Ga4P2AsSb (I-4) was studied in r²SCAN, where its bulk modulus B equals 73 GPa.
AgLi4NBr2 (R-3m) was studied in GGA-PBEsol, where its bulk modulus B equals 42 GPa.
Cd3Zn2Se2S2Te (Imm2) was studied in GGA-PBEsol, where its bulk modulus B equals 56 GPa.
As measured, SiC (4H, P63mc) at ambient pressure has a bulk modulus of 220 GPa (300 K). Within GGA-PBEsol, 4H-SiC (P63mc) (under an applied pressure of 5 GPa) is found to have a bulk modulus B of 242 GPa.
Within GGA-PBEsol, Mg2Zn4SSe2Te3 (Pm) is found to have a bulk modulus B of 51 GPa.
Within PET-MAD-S 1.6 (machine-learned potential), RbLiTeI6 (P312) is found to have a bulk modulus B of 11 GPa.
Sc3Pt2Al (Immm) was studied in HSE, where its bulk modulus B equals 115 GPa.
intermetallic RhCuAl6 (Fm-3m) was studied in PET-OMAD-S (machine-learned potential), where its bulk modulus B equals 126 GPa.
LaGaOSeS (P21/m) was studied in MACE-MPA-0 (machine-learned potential), where its bulk modulus B equals 71 GPa.
Within GGA-PBEsol, intermetallic TaRh (P2/m) is found to have a bulk modulus B of 257 GPa.
Within GGA-PBEsol, YNi4Ge (Cmmm) is found to have a bulk modulus B of 165 GPa.
Sr2La2NaLiS2Se4 (Amm2) was studied in PET-OMat-S (machine-learned potential), where its bulk modulus B equals 39 GPa.
Within HSE12s, MgGa2SnN4 (I-42m) is found to have a bulk modulus B of 174 GPa.
Within SevenNet-l3i5+D3(BJ) (machine-learned potential), Sr2LuBiO6 (Fm-3m) (remark: doubtful: the cell is unstable against strain in DFT) is found to have a bulk modulus B of 132 GPa.
Within GGA-PBEsol, Ga2Al3N5 (R3m) is found to have a bulk modulus B of 197 GPa.
Li2SiSe3 (Cc) was studied in PET-OMat-S (machine-learned potential), where its bulk modulus B equals 28 GPa.